Simulation summary

We ran r²SCAN-D4//ωB97X-D3(BJ) on the gas-phase abstraction Co(tmeda)Cl2 + Cl → Co(CH3N(CH2)CH2CH2N(CH3)CH3)Cl2 + HCl (tmeda: tetramethylethylenediamine) (remark: the same calculation in ωB97M-V missed its lab check on transition metals' reaction enthalpies; spin-contaminated) and found that its enthalpy change of the reaction at 298 K is -116.3 kJ mol⁻¹.
When the reaction Ir(C2H4)2(acac)* → Ir(CH3C(O)CC(CH3)O)(C2H4)2* + H* on Ir(111) precovered with 7.4 O per nm² (1.61 nm² cell, acac: acetylacetonate) is calculated with rev-vdW-DF2 (remark: this method missed its lab check on clean surfaces' barriers), the intrinsic activation energy of the surface step, from the adsorbed reactant is 1.42 eV and the E$_{TS}$ − E(gas-phase reactant) is -0.22 eV.
When the gas-phase dissociative electron attachment e⁻ + Zr(OMe)4(NHMe2) → Zr(OMe)3(NHMe2)⁻ + OCH3 is calculated with r²SCAN-D4//ωB97X-D3(BJ) (remark: not checked against measurements), the thermochemical onset at 0 K is 4.71 eV.
We ran r²SCAN+rVV10 on the reaction H(surface) + 1/2 Cl2(g) → Cl(surface) + 1/2 H2(g) on diamond(111), with one H on each top C atom, after replacing 9.1 H per nm² by Cl (0.88 nm² cell) (remark: this method missed its lab check on metals) and found that its average reaction energy from zero to this coverage is 0.31 eV.
When iridium diffusion via vacancies in cubic CoSi$_2$ (cobalt disilicide) [Fm-3m, no. 225] (occupying the Co lattice site, associated with a missing Co atom) is calculated with PBEsol on r²SCAN geometries (remark: the same calculation in r2SCAN missed its lab check; an upper bound), the E$_a$ for diffusion at constant c$_v$ is 2.39 eV.
We ran binary-encounter-Bethe (BEB) theory on G0W0 levels//ωB97X-D3(BJ) on gaseous Co(CO)2(NO)(PH3) (name: dicarbonyl(nitrosyl)(phosphine)cobalt) (remark: not checked against measurements; spin-contaminated) and found that its electron-impact TICS at 50 eV is 15.9 Å², its electron-impact TICS at 70 eV is 17.5 Å², its electron-impact TICS at 100 eV is 17.8 Å², its electron-impact TICS at 200 eV is 15.4 Å², its electron-impact TICS at 500 eV is 9.83 Å² and its electron-impact TICS at 1000 eV is 6.18 Å².
When the band of the antisymmetric In-O stretch of OH bonded to In (one mode per cell) at the reacting site before the step In-O-H* + HfCl4 → In-O-HfCl3* + HCl (earlier: InMe3 binds at O-H and loses Me as CH4, then H2O replaces the grafted group's Me with OH, releasing CH4 (twice)) on alpha-cristobalite SiO$_2$ (101) surface carrying 4.9 × 10¹⁴ single silanols/cm² (supercell cross-section 1.6 nm²) is calculated with r²SCAN+rVV10, the mean bond distance of the stretching bonds is 2.010 angstrom and the Cartesian force constant of the bonded pair projected onto the bond axis is 15.0 eV/Å².
When the second transition state in the aqueous oxidation of the Ge-Ge bond of Ge(OGeH3)2(GeH3)-GeH3 (a cluster model of germanium under its native oxide) by H2O2 (3 further explicit waters, etchant at 1 mol/L, multistep oxidation; at this point: Ge-O forms, Ge-Ge breaks and O-O breaks) is calculated with B3LYP-D4/C-PCM, the internuclear distance of the scissile Ge–Ge bond to the leaving group is 2.541 angstrom and the absolute value of the imaginary frequency is 439 cm⁻¹.
When a Ga atom (bonded to 3 O; to 4 O without the defect; 2.37 Å from the defect) at an O vacancy (charge 0; the missing O was bonded to 1 In and 2 Ga; nearest metals Ga at 1.6 Å, In at 1.9 Å, Ga at 2.4 Å, Zn at 2.8 Å and In at 3.6 Å) in a-InGaZnO (In:Ga:Zn = 1:2:1) is calculated with r²SCAN (remark: not checked against measurements; a learned potential made the glass; with the core hole its sign may differ), the initial-state ΔBE(Ga 1s) vs. the Ga mean in the defect-free film is 0.84 eV and the change in the atom's initial-state Ga 1s binding energy on introducing the defect is 0.74 eV.
When the reaction MoCp2Cl2* + B* → MoCp2Cl* + BCl* on Mo(110) is calculated with rev-vdW-DF2 (remark: the barrier may be far too high, as the path may not begin at the reactant's lowest pose), the length of the breaking Mo-Cl bond in the transition state is 2.69 angstrom, the rigid-slab imaginary frequency at the first-order saddle point, given as a positive number is 130 cm⁻¹, the net atomic Bader charges summed over the adsorbate in the transition state is -1.79 e and the change in forward activation energy on including zero-point energy is 0.03 eV.
We ran LAK ΔSCF on r²SCAN geometries on an O atom (neighbours Ga at 1.88 Å (which has 4 O), Zn at 1.95 Å (4 O), In at 2.24 Å (5 O); 3.81 Å from the defect) at an O vacancy holding one H (charge -1; as H on metal; the missing O was bonded to 4 In; nearest metals In at 1.9 Å, In at 2.1 Å, In at 2.4 Å, In at 2.9 Å and Ga at 3.5 Å) in amorphous In-Ga-Zn oxide (In:Ga:Zn = 3:2:1) (remark: not checked against measurements; a learned potential made the glass; it may ionize in a larger cell; metals trap two of the electrons, and in HSE06 such forms are almost never as stable as charge +1; without the cell's charged background, about 0.2 eV higher per unit of positive charge) and found that its ΔE$_B$(O 1s) with respect to the pristine-film O average is -0.67 eV.
When tin substituting for gallium together with added hydrogen near the amorphous Al$_2$O$_3$/amorphous InGa$_3$Zn$_2$O$_8$ interface (0.7 Å into the a-InGa$_3$Zn$_2$O$_8$ from interface 1) is calculated with HSE (remark: one site in one model; its depth differs with its charge; not checked against measurements), the binding energy with respect to atomic H (positive = exothermic binding), q = +1 → +1 is 2.27 eV.
When the bottom Pt(111) / wurtzite Al$_{0.67}$Sc$_{0.33}$N (0001) / top Pd(111) capacitor at short circuit (8 cation planes thick, ordered alloy with zigzag chains of the rarer cation, fcc Pt and fcc Pd strained to fit the film, abrupt single-domain model, at the bottom electrode) is calculated with spin-polarized r²SCAN+rVV10 on geometries relaxed without spin (remark: the same calculation in r2SCAN+rVV10 missed its lab check; includes any change in the interface's bonding), the electron barrier with polarization pointing away from the electrode minus that with it pointing toward the electrode is -0.33 eV.
When interstitial-type O defect near the boundary of non-crystalline HfO$_2$ on non-crystalline In$_3$GaZn$_2$O$_8$ (4.3 Å into the amorphous In3GaZn2O8 from interface 2, bonded to 1 In + 2 O at charge +2, bonded to 3 In + 1 Zn at charge -2, Fermi level at the VBM of amorphous In3GaZn2O8, against O2 molecules) is calculated with r²SCAN (remark: one site in one model; includes a wider rearrangement of the stack; not converged with the cell's size; not checked against measurements), the E^f (q = -1) is 1.58 eV and the E^f (q = -2) is 1.83 eV.
We ran rev-vdW-DF2 on the band of the Hf-O stretch of OH bonded to two Hf (the lower in wavenumber of 2 such; one mode per cell) at the reacting site before the step O-H* + O-HfCl3* → (O)2HfCl2* + HCl (earlier: HfCl4 binds at O-H and loses Cl as HCl) on hydroxylated (-111)-oriented monoclinic HfO$_2$ surface with 2.3 × 10¹⁴ terminal and 2.3 × 10¹⁴ bridging OH per cm² (supercell cross-section 1.3 nm²) (remark: such values missed their lab check in r2SCAN+rVV10; less sure, as it couples to atoms that were held) and found that its harmonic vibrational frequency is 421 cm⁻¹.
We ran G0W0@ωB97X-D3(BJ)//ωB97X-D3(BJ) on gaseous Si(OMe)3(dmp) (name: (3-dimethylaminopropyl)trimethoxysilane) and found that its BE of occupied level 1 (levels counted from the highest, degeneracies grouped) is 8.3 eV, its BE of occupied level 2 (levels counted from the highest, degeneracies grouped) is 10.2 eV, its BE of occupied level 3 (levels counted from the highest, degeneracies grouped) is 10.4 eV, its BE of occupied level 4 (levels counted from the highest, degeneracies grouped) is 10.7 eV, its BE of occupied level 5 (levels counted from the highest, degeneracies grouped) is 11.2 eV and its BE of occupied level 6 (levels counted from the highest, degeneracies grouped) is 11.7 eV.